When Pd2AgAu (space group R3m, No. 160) is calculated with r2SCAN meta-GGA, the real part of the dielectric constant at a wavelength of 633 nm is -12 and the imaginary part of the dielectric function at 633 nm is 16.

We ran r2SCAN meta-GGA on HfPt6Cu (space group P4/mmm, No. 123) and found that its real part of the dielectric constant at a wavelength of 633 nm is 8.0 and its imaginary part of the dielectric function at 633 nm is 27.

We ran r2SCAN meta-GGA on TiSbS2 (space group C2/c, No. 15) and found that its real part of the dielectric constant at a wavelength of 633 nm is -5.0 and its imaginary part of the dielectric function at 633 nm is 9.7.

We ran r2SCAN meta-GGA on BiPtInO6 (space group P4_2nm, No. 102) and found that its real part of the dielectric constant at a wavelength of 633 nm is 9.0 and its imaginary part of the dielectric function at 633 nm is 3.6.

We ran r2SCAN meta-GGA on VW2Ir3 (space group Pmmm, No. 47) and found that its real part of the dielectric constant at a wavelength of 633 nm is 8.0 and its imaginary part of the dielectric function at 633 nm is 28.

When MnNi3Al4 (space group P4/mmm, No. 123) is calculated with r2SCAN meta-GGA, the real part of the dielectric constant at a wavelength of 633 nm is -1.6 and the imaginary part of the dielectric function at 633 nm is 9.7.

When Sr2Pd3CuSi4 (space group P-4m2, No. 115) is calculated with r2SCAN meta-GGA, the real part of the dielectric constant at a wavelength of 633 nm is -12 and the imaginary part of the dielectric function at 633 nm is 10.

We ran r2SCAN meta-GGA on hafnium diarsenide (space group I4/mcm, No. 140) and found that its real part of the dielectric constant at a wavelength of 633 nm is 19 and its imaginary part of the dielectric function at 633 nm is 13.